Calculated properties

| compound | symmetry | case | theory | remark | result |
|---|---|---|---|---|---|
| SiH4(ads) on Mo3Si(110) with Si termination and a precoverage of 17.7 Si/nm² | - | 1.35 nm² cell | rev-vdW-DF2 | this method missed its lab check on clean surfaces; the search may have missed a lower arrangement of the layer | adsorbate binding energy (negative = attractive) -0.34 eV |
| antipolar Pbca HfO2 (201) slab in vacuum (8 cation layers) | - | indexed on a 10.0 × 5.2 × 5.0 Å cell, with 6 H2O taken up on each face per 74 Å² cell | r2SCAN+rVV10 | not checked against measurements | percentage change from bulk in the separation of cation layers 1 and 2 (labelled from the surface inwards, mean of upper and lower faces) -6.0 %; percentage change from bulk in the separation of cation layers 2 and 3 (labelled from the surface inwards, mean of upper and lower faces) 2.6 %; percentage change from bulk in the separation of cation layers 3 and 4 (labelled from the surface inwards, mean of upper and lower faces) -0.7 %; percentage change from bulk in the separation of cation layers 4 and 5 (labelled from the surface inwards, mean of upper and lower faces) 0.7 % |
| pristine MgO(100) | - | surface Mg atom (bonded to 4 O, and to F of the adsorbate; 0.1 Å below the adsorbate-free surface's top heavy atom) beside reacted hexafluorobutadiene (split into C4F5 (on Mg and O) and F (on Mg)), coverage 0.71 per nm² | r2SCAN+rVV10 | other products may be lower | minimum Mg–O bond length 2.01 angstrom; maximum bond distance r_max(Mg–O) 2.08 angstrom; d(Mg–F_ads) 2.20 angstrom |
| GaP(001) in its 2×4 mixed-dimer structure, otherwise bare | - | reaction H2(g) + Cl* → H* + HCl(g) (exchange with a surface group; the molecule's H atom bonds to the surface group's Cl atom, and the rest of the molecule stays on the surface) at a surface Ga atom, a neighbouring P bears H, 2.36 nm² cell | rev-vdW-DF2//r2SCAN+rVV10 | not checked against measurements | E_ads before reaction (negative = bound) -0.04 eV; overall reaction energy ΔE (isolated reactants → isolated products) 1.10 eV; pre-desorption reaction energy E_rxn (vs. separated reactants) 0.83 eV; gaseous product desorption energy 0.27 eV |
| Ni2Si | Pnma, No. 62 | niobium diffusion via vacancies, on Ni's site, paired with a vacancy of Ni, axes b < a < c | PBEsol on r2SCAN geometries | not checked against measurements; activation energies built on it missed their lab check | E_m along [010] 1.82 eV; upper bound on the migration barrier for three-dimensional diffusion 2.01 eV; highest saddle-point energy for solute jumps, relative to the most stable solute–vacancy pair 1.25 eV |
| 4H-SiC | P63mc | Cl on C's site next to Si on C's site, 4H polytype, charge +2, Cs symmetry, atom: the defect's Si, with 4 Si as neighbours | r²SCAN | - | Einstein frequency along the stiffest axis (all other atoms fixed) 557 cm-1; Einstein-oscillator wavenumber ν̃_E for one atom vibrating along its second-stiffest axis in an otherwise rigid lattice 534 cm-1; ν̃_E (softest axis, all other atoms fixed) 474 cm-1 |
| MFM capacitor at V = 0 (film: Pca21 Hf0.5Zr0.5O2 (001), both electrodes: W (110)) | - | 8 cation planes thick, ordered alloy, at +1% biaxial strain, bcc W strained to fit the film, abrupt single-domain model, polarization counted from cubic fluorite | TASK on r2SCAN+rVV10 geometries | not checked against measurements | out-of-plane electric field in the film (negative when opposite to the polarization) 3.3 MV/cm |
| adsorbate-free Al(111) surface | - | ordered monolayer of the thiol C11H22S (R-SH → RS* + ½ H2, R = undec-10-enyl), 4.15 molecules per nm², 2 per cell | BEEF-vdW on rev-vdW-DF2 geometries | not checked against measurements | WF of the uncoated surface 4.27 eV |
| thermal ALD of MoSi2 on Si-terminated hexagonal MoSi2(10-11) from Mo(N(CH3)2)4, then SiH3N(CH3)2 | - | doses: 10 Pa for 2 s then 100 Pa for 10 s, with 5 s purges | a mean-field microkinetic model on rev-vdW-DF2 (worse than guessing on published processes) | this model missed its lab check; growth from the precursor alone may be false; the model has no sink for the precursor's carbon, so any that stays limits growth; saturation is unsure, as dense layers rebuild the surface; unlimited, CVD-like growth from an endless supply of gas, with solid C favoured | net per-cycle Mo growth at 100 °C 7.7 atoms/nm²; net per-cycle Si growth at 100 °C 14 atoms/nm² |
| dimerized silicon (100)-(2×1) with one Si–H bond per dimer atom | - | reaction Si-H* + P(NMe2)3 → Si-P(NMe2)2* + HNMe2 (ligand exchange on a hydrogen-ended surface), 1.18 nm² cell | r2SCAN+rVV10 | - | TS bond length of the new H-N bond 1.02 angstrom; TS bond length of the new P-Si bond 2.77 angstrom; saddle-point distance R(Si···H) of the bond broken in the reaction 2.60 angstrom; saddle-point distance R(P···N) of the bond broken in the reaction 2.44 angstrom |
| the product complex of the gas-phase protolysis Al(N(CH3)2)3 + CH3SH → Al(N(CH3)2)2(CH3S) + HN(CH3)2 | - | singlet | PBE0-D3(BJ)//ωB97X-D3(BJ) | not checked against measurements | relative enthalpy at 298 K (vs. separated reactants) -139.7 kJ mol⁻¹ |
| GaAs | - | zinc in an interstitial position (Zn_{i}), charge +1, 1 unpaired electron, no free-carrier scattering | HSE06 (partly with r2SCAN force constants) + T-matrix and Boltzmann transport | the same calculation in r2SCAN missed its lab check on dopants that give free carriers; the defect's scattering is probably a little low; leaves out scattering by the defect's spin or reorientation; from a small supercell, whose images affect the defect strongly | number density of defects degrading the 300 K lattice thermal conductivity by 10% 1e+19 cm⁻³; number density of defects degrading the 300 K lattice thermal conductivity by 50% 1.7e+20 cm⁻³ |
| zinc blende GaN with Cr on 25% of the cation sites | - | stress-free, one quasi-random Ga36Cr12N48 cell | r²SCAN | not checked against measurements | cell length a 4.503 angstrom |
| diffusion of the pair of substitutional S and a vacancy on Al sites along the coincidence interface of Al3Sc(111) with N-terminated WC-type TaN(0001) | - | matched at 1:4 surface cells, rotated by 0°, TaN strained by -1.6% and -1.6% | RPBE | the same calculation in r2SCAN missed its lab check; an idealized interface; a lower path may exist | activation energy for migration along [10-1] 1.37 eV; activation energy for migration along [-12-1] 1.37 eV; lowest-direction migration energy relative to bulk 0.14 eV; migration barrier in the easiest direction minus the bulk's, plus the segregation energy -1.00 eV |
| product complex of the gas-phase ligand exchange Rh(acac)(cod) + Al(CH3)2Cl → Rh(cod)Cl + Al(acac)(CH3)2 | - | singlet; acac: acetylacetonate, cod: 1,5-cyclooctadiene | PW6B95-D3(BJ)//ωB97X-D3(BJ) | not checked against measurements | relative enthalpy at 298 K (vs. separated reactants) -159.1 kJ mol⁻¹ |
| otherwise clean Ge(001)-2×1, strained by −3.0% in its plane | - | reaction SiH2Cl* → SiH2* + Cl* (decomposition of an adsorbed fragment; the group's Cl moves to a surface Ge atom that is three or more bonds from its site, and its Si atom bonds to a surface Ge atom that is two bonds from its site) at the two atoms of one dimer (Ge-SiH2Cl and Ge-Cl), 2.41 nm² cell | r2SCAN+rVV10 | a state with two lone dangling bonds may have a lower, spin-polarized form; other bonds change too; the reference surface relaxed to a lower form | length of the newly formed Cl-Ge bond in the product 2.20 angstrom; length of the newly formed Si-Ge bond in the product 2.43 angstrom |
| amorphous SiO2 surface carrying 4.1 × 10¹⁴ OH/cm² | - | band of the rock of CH3 bonded to O (mixed with the bend of OH bonded to Si; 7 modes per cell) at the reacting site before the step O-H* + O-Hf(OMe)3* → (O)2Hf(OMe)2* + MeOH (earlier: Hf(OMe)4 monomer binds at O-H and loses OMe as MeOH), 1.5 nm² cell | r2SCAN+rVV10 | not checked against measurements; one small patch, and a learned potential made the glass | infrared band strength per cell for out-of-plane polarisation 190 km/mol |
| bare tetragonal W2N(001), of the β-Mo2N type | - | etch step *NH + HCl(g) → Cl (on 2 W) + *NH-H (HCl splitting its H-Cl bond; once the site has reacted with 1 HCl), 1.46 nm² cell | r2SCAN+rVV10 | not checked against measurements; a barrierless path may exist; a higher saddle may lie on the way; a lower path may exist; its electronic state is in doubt; the reference surface relaxed to a lower form; the saddle covers only a later part of the step; the surface is metastable, as it has a lower form | activation energy from the initial state 1.58 eV |
| sapphire (Al2O3) | - | silicon-carbon pair (Si_{Al}–C_{O}), charge 0, spin 1/2, about C1 symmetry, nucleus: O with 4 Al at 1.85 to 1.97 Å, 2.74 Å from the atom with the most spin | HSE | - | net p-electron spin within the atom's projector augmented-wave sphere 0.024 electrons |
| TaN | P-6m2 | free-standing 1.3 nm thick (0001) film, 9 atomic layers, both faces Ta-terminated, with 6.7 F atoms/nm² adsorbed in an ordered layer on the top face | r²SCAN | this method missed its lab check on elements' work functions | mean work function φ (upper and lower surfaces) 4.82 eV |
| beta-Si3N4 | P63/m, No. 176 | titanium-phosphorus pair (Ti_{Si}–P_{Si}), charge 0, spin 1/2, about C1 symmetry, nucleus: P with 4 N at 1.58 to 1.67 Å, part of the defect, 3.01 Å from the atom with the most spin | DD-PBE0 on HSE06 geometries | - | net spin within the atom's Voronoi cell 0.010 electrons |
| AlN | - | gold dopant on an aluminum site (Au_{Al}), charge +1, spin 3/2, about C3v symmetry, nucleus: Al with 4 N at 1.87 to 1.89 Å, 3.17 Å from the atom with the most spin, mean of 6 alike | r2SCAN on HSE06 geometries | the sign means little, as η is near 1 | ²⁷Al nuclear quadrupole coupling constant (NQCC) -2.90 MHz |
| beta-Ga2O3 | C2/m, No. 12 | iron-fluorine pair (Fe_{Ga}–F_{O}), charge 0, spin 2, on the O site with 3 Ga at a mean 1.91 Å and the Ga site with 6 O at a mean 2.00 Å, about C1 symmetry, nucleus: F with 2 Ga at 1.90 to 2.13 Å and 1 Fe at 2.26 Å, part of the defect, 2.26 Å from the atom with the most spin | r2SCAN on HSE06 geometries | in a test radical the isotropic part was over 25% off the all-electron value | ¹⁹F isotropic hfc constant 70.4 MHz; anisotropic ¹⁹F hyperfine constant b (A∥ = a + 2b) 13.3 MHz |
| 2nd TS of Ga-O scission in Ga2O3 wet etching (etchant H3PO4, water solvent, cluster model Ga(OH)F(H2O)-OGa(OH)2(H2O)) | - | 3 further explicit waters, etchant at 1 mol/L, a path on which the metal first binds the new group; at this point: Ga-O breaks | ωB97M-V/SMD//B3LYP-D4 | - | Ga-O Wiberg bond order (bond to the leaving group) 0.08 |
| breaking of the Si-N bond in a cluster model of SiCN, SiF3-N(CH3)2, by HF with H3O⁺ participation in the aqueous phase | - | 3 further explicit waters, etchant at 1 mol/L, its parts already together, associative path | LC-ωPBE-D3(BJ)/SMD//B3LYP-D4 | this method missed its lab check | reactant-complex free energy at 25 °C, referenced to the free reactants 29.7 kJ mol⁻¹; Gibbs energy change at 25 °C on going from the separated reactants to transition state 1 (Si-F formation accompanied by 2 H transfers) 40.0 kJ mol⁻¹; free-energy difference at 25 °C (first intermediate, an adduct, minus separated reactants) -63.9 kJ mol⁻¹; relative free energy of TS2 at 25 °C (Si-O bond formation, separated reactants taken as zero) -41.2 kJ mol⁻¹; Gibbs free energy of the second intermediate (adduct) relative to the separated reactants at 25 °C -67.3 kJ mol⁻¹; TS3 free energy vs. free reactants (H transfer with Si-N bond rupture, 25 °C) 6.7 kJ mol⁻¹ |
| Ag | Fm-3m, No. 225 | substitutional copper (Cu_{Ag}) | r²SCAN | - | Cu Bader charge 0.12 e; local magnetic moment on Cu 0 Bohr magnetons; shortest Cu-Ag interatomic distance 2.85 angstrom |
| a-In–Ga–Zn–O with cation ratio In:Ga:Zn = 1:4:1 | - | Ga atom (bonded to 4 O; 3.71 Å from the defect) at an O vacancy holding two H (charge +2; as one H on metal and a hydroxyl; the missing O was bonded to 2 Ga and 1 Zn; nearest metals Ga at 1.9 Å, Ga at 2.2 Å, Zn at 2.6 Å, Ga at 3.0 Å and Ga at 3.6 Å) | r²SCAN | not checked against measurements; a learned potential made the glass; without the cell's charged background, about 0.2 eV higher per unit of positive charge; with the core hole its sign may differ | initial-state Ga 1s core-level binding energy shift relative to the Ga average in the defect-free film 0.33 eV; change in the atom's initial-state Ga 1s binding energy on introducing the defect 0.07 eV |
| homogeneous gas reaction in which HfHCl3 and SiH4 swap ligands to yield HfH2Cl2 and SiH3Cl | - | - | PBE0-D3(BJ)//ωB97X-D3(BJ) | not checked against measurements; the saddle lies below the separated products | activation enthalpy ΔH‡ at 298 K for the singlet pathway from isolated reactants 90.2 kJ mol⁻¹ |
| amorphous In-Zn oxide (In:Zn = 2:1) | - | O atom (bonded to 2 In and 2 Zn; 2.81 Å from the defect) at an O vacancy holding two H (charge 0; as two H on metals; the missing O was bonded to 2 In and 2 Zn; nearest metals Zn at 2.1 Å, In at 2.3 Å, In at 2.5 Å, In at 3.0 Å and Zn at 3.3 Å) | HSE06 on r2SCAN geometries | such values missed their lab check; a learned potential made the glass; includes a lasting rearrangement of the glass; the sign means little, as η is near 1 | ¹⁷O quadrupole coupling constant (C_Q) -2.95 MHz |
| zinc-blende ZnSe | F-43m | Sr on Zn's site | r²SCAN | this charge state isn't settled | minimum Sr–Se interatomic distance in charge state +1 2.83 angstrom; Sr off-site displacement, q = +1 0.91 angstrom |
| single interstitial Mo atom in a-Ti37Al27C36 | - | relaxed from the largest voids, mean over sites | PBEsol on r2SCAN geometries | the same calculation in r2SCAN missed its lab check; a learned potential made the glass; an estimate, as the glass settled further at some sites; single hops understate the barrier to diffusion | saddle-point solution energy of the lowest-barrier hop vs. bulk Mo 1.90 eV |
| P63mc phase of InN incorporating 2.0×10²¹ Si atoms per cm³ in place of 6.25% of its In atoms | - | periodic array of neutral dopants, at the undoped r2SCAN lattice, no spin-orbit coupling | HSE06 on r2SCAN geometries | not checked against measurements | free-electron-to-donor ratio n/N_D 1; calculated undoped host band gap 0.668 eV |